DFT results

## WNi8 (I4/mmm)
EAM (force field) results
Voigt–Reuss–Hill shear modulus: 72.12 GPa
VRH-averaged elastic modulus E: 192.7 GPa
C11: 320.2 GPa
C12: 82.44 GPa
C13: 181.9 GPa
C33: 229.1 GPa

## Np2 S5 (P4_2/nmc)
PET-OMat-S (machine-learned potential) results
Voigt–Reuss–Hill shear modulus: 32.23 GPa
VRH-averaged elastic modulus E: 85.03 GPa
C11: 147.9 GPa
C12: 61.87 GPa
C13: 46.47 GPa
C33: 110.9 GPa